Calculated properties

Crystal  Symmetry  Functional  Formation energy from the elements [eV/atom]
Hf5ZrC4  #12  r²SCAN  -0.85